Pb6S2Se3Te in C2/m, no. 12 by PET-MAD-S 1.6 (machine-learned potential) => E_form -0.65 eV per atom